Calculated properties

compound & symmetry & system & functional & remark & result \\
\hline
thermal ALD of NiSi2 on Si-terminated NiSi2(111) from NiCl2, then SiHCl3, then H2 & - & doses: 10 Pa for 2 s then 100 Pa for 10 s then 100 Pa for 10 s, with 5 s purges & a mean-field microkinetic model on rev-vdW-DF2 (worse than guessing on published processes) & this model missed its lab check; growth from the precursor alone may be false; some by-products' volatility is assumed; saturation is unsure, as dense layers rebuild the surface; unlimited, CVD-like growth from an endless supply of gas, off the film's composition; the amount may depend on the film's assumed reach & net areal density of Ni atoms added per cycle at 400 °C 22 atoms/nm²; net areal density of Si atoms added per cycle at 400 °C 11 atoms/nm² \\
hydroxyl-terminated MgO(111) with 13.1 bridging OH groups per square nanometer & - & O atom (bonded to O and 3 Mg of the surface) of reacted atomic O (turned into HO2 (with OH from the slab, on Mg)), 1.09 nm⁻² coverage & HSE06 ΔSCF on r2SCAN+rVV10 geometries & other products may be lower; less sure, as electrons probably drifted into a level that the hole pulls down & O 1s core ionization energy (relative to the vacuum level of the surface with no adsorbate, calibrated using one experimental peak) 534.96 eV; E$_{B}$(O 1s) − E$_{B}$(substrate O 1s) 2.88 eV \\
single aluminum atom on the (111) face of platinum & - & - & RPBE & the same calculation in r2SCAN+rVV10 missed its lab check on metal adatoms & E$_{ad}$, free-atom reference (negative for exothermic adsorption) -4.425 eV \\
Si$_{3}$H$_{8}$ adsorbed on the Cp-precovered, Ni/Si-terminated NiSi(111) surface (1.9 Cp/nm²) & - & A = 1.54 nm² & RPBE//rev-vdW-DF2 & the same calculation in rev-vdW-DF2 missed its lab check on clean surfaces; an adsorbed state may be short-lived; the clean surface's cell may differ in width & change in adsorbate binding energy from the clean surface (positive = weakened, negative = strengthened) 0.10 eV \\
Lu-doped monoclinic Hf$_{0.5}$Zr$_{0.5}$O$_{2}$ (P21/c) with Lu on 18.8% of cation sites and charge-compensating vacancies on 4.69% of O sites & - & stress-free, Hf$_{13}$Zr$_{13}$Lu$_{6}$O$_{61}$ SQS supercell, one configuration & r2SCAN+rVV10 & not checked against measurements; the monoclinic phase is strongly distorted & isotropic aggregate bulk modulus, (K$_{V}$ + K$_{R}$)/2 187 GPa; G$_{VRH}$ 83 GPa \\
a-Ga-Zn-O (cation ratio Ga:Zn = 5:1) & - & O atom (neighbours Ga at 1.82 Å (which has 3 O), Ga at 1.91 Å (5 O), Zn at 1.97 Å (5 O); 2.67 Å from the defect) at an O vacancy holding one H (charge 0; as H on metal; the missing O was bonded to 2 Ga and 1 Zn; nearest metals Ga at 1.7 Å, Ga at 1.8 Å, Zn at 2.4 Å, Ga at 2.9 Å and Ga at 3.1 Å) & r2SCAN & a learned potential made the glass; this form is never the stable one in HSE06 & s-projected atomic spin population (PAW sphere) 0.003 electrons; n$_{p}$↑ − n$_{p}$↓ within the atomic PAW sphere 0.062 electrons \\
bare Ir(111) surface & - & surface Ir atom (bonded to 9 Ir, and to S of the adsorbate; 0.2 Å above the adsorbate-free surface's top heavy atom) beside intact adsorbed SF4, 0.98 nm⁻² coverage & r2SCAN ΔSCF on r2SCAN+rVV10 geometries & its lab check passed, but had no case like this; at best metastable, as a reacted form is lower & Ir 4f7/2 core-level binding energy relative to E$_{F}$ (calibrated against one experimental peak) 60.82 eV; E$_{B}$(Ir 4f7/2) − E$_{B}$(substrate Ir 4f7/2) 0.01 eV; Ir 4f7/2 core-level shift excluding final-state screening, relative to the same line of the substrate -0.17 eV; ΔBE_final(Ir 4f7/2) vs. substrate peak 0.18 eV \\
ferroelectric orthorhombic hafnia & - & Al$_{\mathrm{Hf}}$ center, charge 0, spin 1/2, about C1 symmetry, nucleus: Hf with 7 O at 2.01 to 2.36 Å, 2.36 Å from the atom with the most spin & HSE06 & a lower, rearranged state exists; the electron may be partly the host's own; the isotropic part lacks core polarization & isotropic component of the ¹⁷⁷Hf hyperfine tensor -9.68 MHz; ¹⁷⁷Hf anisotropic hyperfine parameter b (A∥ = a + 2b) 0.11 MHz \\
gas-phase dissociation GaH2Ph → GaH2 + Ph & - & - & CCSD(T)//ωB97X-D3(BJ) & not checked against measurements & D_0 3.79 eV \\
surface reaction AlI$_{2}$_ads → AlI_ads + I_ads on single-crystal Mo(321) & - & - & optB88-vdW//rev-vdW-DF2 & this method puts whole depositions too far uphill; a bond is so stretched that an adsorbate may be little more than its pieces & energy of reaction with all species adsorbed separately -1.66 eV \\
gaseous NCl3 & - & name: nitrogen trichloride & ωB97M-V without VV10//ωB97X-D3(BJ) & - & electric dipole moment 0.41 D; orientationally averaged static electronic polarizability 8.39 Å^3 \\
rutile-phase TiO$_{2}$ containing 4 Al in place of Ti and 2 vacant O sites per 16 formula units & - & lowest-energy config. found, stress = 0, SG C2/m & r2SCAN+rVV10 & not checked against measurements & mean bond distance around Ti 1.909 Å; smallest nearest-neighbor distance around Ti 1.749 Å; CN_eff(Ti) 5; Δr$_{max}$(Ti) from the ideal site 0.40 Å; mean bond distance around Al 1.897 Å; smallest nearest-neighbor distance around Al 1.873 Å \\
scandium monogermanide & Cmcm, no. 63 & single-crystalline, (101) top surface, in-plane current with I ⟂ [10$\bar{1}$], specularity parameter p = 0 at all surfaces & r2SCAN + a Boltzmann size-effect model & not checked against measurements; its bulk resistivity comes from a calculation that missed its lab check & resistivity at 295 K for a film thickness of 5 nm 74.6 micro-ohm cm; resistivity at 295 K for a film thickness of 10 nm 52.9 micro-ohm cm; resistivity at 295 K for a film thickness of 20 nm 42.3 micro-ohm cm \\
amorphous SiOₓ with x = 1.75 (modelled as Si40O70) & - & reaction Si-O + NH3 → Si-NH2 + H-O of one molecule with one Si-O bond, at one 1.63 Å bond picked as typical, with the attacked Si bonded to 3 O and 1 Si, and the leaving O to 2 Si at an angle of 147° to the bond & PBE0-D3(BJ) on r2SCAN+rVV10 geometries & the glass is a bond-switching model; the attacked bond doesn't fully break & calculated zone-center band gap of the transition-state supercell 6.58 eV; calculated supercell band gap at Γ in the product state 6.53 eV \\
N on O's site in amorphous In-Ga oxide (In:Ga = 2:1) & - & at an O site originally bonded to Ga at 1.86 Å, Ga at 1.94 Å, In at 2.26 Å & r2SCAN & a learned potential made the glass; not checked against measurements, and a related check on crystals missed; one site in one model & energy of reaction of ½N$_{2}$ with the oxygen vacancy of charge 0 to give a filled site of charge -1 (Fermi level at the bottom of the conduction band, negative if energetically favourable) -0.34 eV; energy of reaction of ½N$_{2}$ with the oxygen vacancy of charge +2 to give a filled site of charge -1 (Fermi level at the bottom of the conduction band, negative if energetically favourable) 1.45 eV \\
gaseous Sc(SH)3 & - & name: tris(sulfanyl)scandium & ωB97M-V//ωB97X-D3(BJ) & - & sulfur 3p content of the orbital vacated by vertical electron removal 89 %; scandium 3d content of the orbital vacated by vertical electron removal 8 %; root-mean-square radius of the orbital emptied on vertical ionisation 1.4 Å \\